## TiTa5Nb4 in P4/mmm
r2SCAN results
plasma frequency ωp: 5.77 eV
root mean square (RMS) electron velocity on the Fermi surface: 4.20 ×10⁵ m/s
product of resistivity and mean free path: 6.69 ×10⁻¹⁶ Ω m²
lowest Drude plasma frequency: 4.01 eV
max. plasma freq.: 6.47 eV
ρλ along the most favorable axis: 5.34 ×10⁻¹⁶ Ω m²

## Zr4CoP in P4/mcc
r2SCAN results
plasma frequency ωp: 2.73 eV
root mean square (RMS) electron velocity on the Fermi surface: 2.53 ×10⁵ m/s
product of resistivity and mean free path: 18.8 ×10⁻¹⁶ Ω m²
lowest Drude plasma frequency: 2.34 eV
max. plasma freq.: 3.39 eV
ρλ along the most favorable axis: 13.6 ×10⁻¹⁶ Ω m²

## TaV3Mo6 in P-1
r2SCAN results
plasma frequency ωp: 5.76 eV
root mean square (RMS) electron velocity on the Fermi surface: 5.71 ×10⁵ m/s
product of resistivity and mean free path: 9.29 ×10⁻¹⁶ Ω m²
lowest Drude plasma frequency: 5.12 eV
max. plasma freq.: 6.80 eV
ρλ along the most favorable axis: 6.89 ×10⁻¹⁶ Ω m²

## Ca8Au2Bi in C2/m
r2SCAN results
plasma frequency ωp: 2.26 eV
root mean square (RMS) electron velocity on the Fermi surface: 3.45 ×10⁵ m/s
product of resistivity and mean free path: 35.2 ×10⁻¹⁶ Ω m²
lowest Drude plasma frequency: 1.99 eV
max. plasma freq.: 2.44 eV
ρλ along the most favorable axis: 30.2 ×10⁻¹⁶ Ω m²

## BaCaZnIn in F-43m
r2SCAN results
plasma frequency ωp: 4.41 eV
root mean square (RMS) electron velocity on the Fermi surface: 5.56 ×10⁵ m/s
product of resistivity and mean free path: 15.2 ×10⁻¹⁶ Ω m²

## YTi2In4 in I4/mmm
r2SCAN results
plasma frequency ωp: 2.55 eV
root mean square (RMS) electron velocity on the Fermi surface: 3.23 ×10⁵ m/s
product of resistivity and mean free path: 26.0 ×10⁻¹⁶ Ω m²
lowest Drude plasma frequency: 2.45 eV
max. plasma freq.: 2.74 eV
ρλ along the most favorable axis: 23.2 ×10⁻¹⁶ Ω m²

## VFe4Pd15 in P4/mmm
r2SCAN results
plasma frequency ωp: 3.15 eV
root mean square (RMS) electron velocity on the Fermi surface: 3.26 ×10⁵ m/s
product of resistivity and mean free path: 19.5 ×10⁻¹⁶ Ω m²
lowest Drude plasma frequency: 1.93 eV
max. plasma freq.: 3.61 eV
ρλ along the most favorable axis: 15.6 ×10⁻¹⁶ Ω m²

## HfRu2IrB in P4/mmm
r2SCAN results
plasma frequency ωp: 3.93 eV
root mean square (RMS) electron velocity on the Fermi surface: 5.58 ×10⁵ m/s
product of resistivity and mean free path: 18.0 ×10⁻¹⁶ Ω m²
lowest Drude plasma frequency: 3.46 eV
max. plasma freq.: 4.15 eV
ρλ along the most favorable axis: 16.5 ×10⁻¹⁶ Ω m²

## Sr2AgGeSi2 in Fmmm
r2SCAN results
plasma frequency ωp: 1.61 eV
root mean square (RMS) electron velocity on the Fermi surface: 4.46 ×10⁵ m/s
product of resistivity and mean free path: 86.1 ×10⁻¹⁶ Ω m²
lowest Drude plasma frequency: 1.27 eV
max. plasma freq.: 2.02 eV
ρλ along the most favorable axis: 57.9 ×10⁻¹⁶ Ω m²

## V2RhPd2 in I4/mmm
r2SCAN results
plasma frequency ωp: 3.94 eV
root mean square (RMS) electron velocity on the Fermi surface: 3.93 ×10⁵ m/s
product of resistivity and mean free path: 13.7 ×10⁻¹⁶ Ω m²
lowest Drude plasma frequency: 2.29 eV
max. plasma freq.: 4.55 eV
ρλ along the most favorable axis: 10.4 ×10⁻¹⁶ Ω m²

## Y3Mg3ZnGa2 in P-62m
r2SCAN results
plasma frequency ωp: 2.82 eV
root mean square (RMS) electron velocity on the Fermi surface: 4.18 ×10⁵ m/s
product of resistivity and mean free path: 28.6 ×10⁻¹⁶ Ω m²
lowest Drude plasma frequency: 1.92 eV
max. plasma freq.: 4.06 eV
ρλ along the most favorable axis: 14.3 ×10⁻¹⁶ Ω m²

## Fe2NiAl in P4/mmm
r2SCAN results
plasma frequency ωp: 4.56 eV
root mean square (RMS) electron velocity on the Fermi surface: 3.61 ×10⁵ m/s
product of resistivity and mean free path: 10.0 ×10⁻¹⁶ Ω m²
lowest Drude plasma frequency: 4.15 eV
max. plasma freq.: 4.75 eV
ρλ along the most favorable axis: 9.16 ×10⁻¹⁶ Ω m²

## ScNiSn in P-62m
r2SCAN results
plasma frequency ωp: 3.02 eV
root mean square (RMS) electron velocity on the Fermi surface: 4.72 ×10⁵ m/s
product of resistivity and mean free path: 27.1 ×10⁻¹⁶ Ω m²
lowest Drude plasma frequency: 0.98 eV
max. plasma freq.: 5.04 eV
ρλ along the most favorable axis: 10.1 ×10⁻¹⁶ Ω m²

## Rb9Au3O2 in P-3m1
r2SCAN results
plasma frequency ωp: 1.85 eV
root mean square (RMS) electron velocity on the Fermi surface: 3.74 ×10⁵ m/s
product of resistivity and mean free path: 55.7 ×10⁻¹⁶ Ω m²
lowest Drude plasma frequency: 1.56 eV
max. plasma freq.: 1.97 eV
ρλ along the most favorable axis: 50.3 ×10⁻¹⁶ Ω m²

## Ag8Zn2Sn in P2/m
r2SCAN results
plasma frequency ωp: 6.16 eV
root mean square (RMS) electron velocity on the Fermi surface: 9.77 ×10⁵ m/s
product of resistivity and mean free path: 13.3 ×10⁻¹⁶ Ω m²
lowest Drude plasma frequency: 5.18 eV
max. plasma freq.: 6.82 eV
ρλ along the most favorable axis: 11.5 ×10⁻¹⁶ Ω m²

## NbVIrPt in Pmmm
r2SCAN results
plasma frequency ωp: 4.82 eV
root mean square (RMS) electron velocity on the Fermi surface: 4.84 ×10⁵ m/s
product of resistivity and mean free path: 11.2 ×10⁻¹⁶ Ω m²
lowest Drude plasma frequency: 4.62 eV
max. plasma freq.: 5.12 eV
ρλ along the most favorable axis: 10.5 ×10⁻¹⁶ Ω m²

## YMgPt2Al2 in P-3m1
r2SCAN results
plasma frequency ωp: 5.75 eV
root mean square (RMS) electron velocity on the Fermi surface: 7.09 ×10⁵ m/s
product of resistivity and mean free path: 11.2 ×10⁻¹⁶ Ω m²
lowest Drude plasma frequency: 5.39 eV
max. plasma freq.: 5.93 eV
ρλ along the most favorable axis: 10.8 ×10⁻¹⁶ Ω m²

## La2Ag2SnSi in P3m1
r2SCAN results
plasma frequency ωp: 1.23 eV
root mean square (RMS) electron velocity on the Fermi surface: 3.55 ×10⁵ m/s
product of resistivity and mean free path: 135 ×10⁻¹⁶ Ω m²
lowest Drude plasma frequency: 0.73 eV
max. plasma freq.: 1.42 eV
ρλ along the most favorable axis: 107 ×10⁻¹⁶ Ω m²

## Y2HfCo in Pnma
r2SCAN results
plasma frequency ωp: 2.10 eV
root mean square (RMS) electron velocity on the Fermi surface: 1.98 ×10⁵ m/s
product of resistivity and mean free path: 23.6 ×10⁻¹⁶ Ω m²
lowest Drude plasma frequency: 1.79 eV
max. plasma freq.: 2.33 eV
ρλ along the most favorable axis: 19.7 ×10⁻¹⁶ Ω m²

## V5B2S in I4/mcm
r2SCAN results
plasma frequency ωp: 4.05 eV
root mean square (RMS) electron velocity on the Fermi surface: 3.65 ×10⁵ m/s
product of resistivity and mean free path: 11.6 ×10⁻¹⁶ Ω m²
lowest Drude plasma frequency: 3.82 eV
max. plasma freq.: 4.47 eV
ρλ along the most favorable axis: 10.0 ×10⁻¹⁶ Ω m²

## CrNb4C2S4 in P2/m
r2SCAN results
plasma frequency ωp: 2.84 eV
root mean square (RMS) electron velocity on the Fermi surface: 3.51 ×10⁵ m/s
product of resistivity and mean free path: 22.9 ×10⁻¹⁶ Ω m²
lowest Drude plasma frequency: 2.13 eV
max. plasma freq.: 3.23 eV
ρλ along the most favorable axis: 18.7 ×10⁻¹⁶ Ω m²

## V6GaSi in Pm-3
r2SCAN results
plasma frequency ωp: 3.42 eV
root mean square (RMS) electron velocity on the Fermi surface: 2.51 ×10⁵ m/s
product of resistivity and mean free path: 11.4 ×10⁻¹⁶ Ω m²
transport spin polarization Pt: -19 %

## TaIrB in Pmma
r2SCAN results
plasma frequency ωp: 3.08 eV
root mean square (RMS) electron velocity on the Fermi surface: 3.52 ×10⁵ m/s
product of resistivity and mean free path: 21.7 ×10⁻¹⁶ Ω m²
lowest Drude plasma frequency: 1.73 eV
max. plasma freq.: 4.48 eV
ρλ along the most favorable axis: 12.1 ×10⁻¹⁶ Ω m²

## Sr2CuAu2 in Immm
r2SCAN results
plasma frequency ωp: 4.61 eV
root mean square (RMS) electron velocity on the Fermi surface: 6.75 ×10⁵ m/s
product of resistivity and mean free path: 16.6 ×10⁻¹⁶ Ω m²
lowest Drude plasma frequency: 3.60 eV
max. plasma freq.: 5.41 eV
ρλ along the most favorable axis: 12.2 ×10⁻¹⁶ Ω m²